Simulation summary

Formula & Space group & System & Functional & out-of-plane strain ε⊥ for the (0001) orientation [%] \\
\hline
HfTaCSi & R3m & -1.2% isotropic strain within the (0001) plane & PBE & 1.423 \\
WMoS4 & P-6m2 & -3% isotropic strain within the (0001) plane & PBE+D3(BJ) & 1.033 \\
CoAg3 & P-6m2 & -2% isotropic strain within the (0001) plane & PBE & 1.751 \\
W4Se7Te & P3m1 & -1.2% isotropic strain within the (0001) plane & PBE+D3(BJ) & 0.477 \\
GeSi2 & P-3m1 & +1% isotropic strain within the (0001) plane & PBEsol & -0.405 \\
PbSnSbCl & R3m & +1% isotropic strain within the (0001) plane & PBEsol & -1.440 \\
WMoS2Se2 & P3m1 & +1.2% isotropic strain within the (0001) plane & PBE+D3(BJ) & -0.426 \\
Cd2SeTe & R3m & +1.2% biaxial strain in the (0001) plane & PBE & -0.935 \\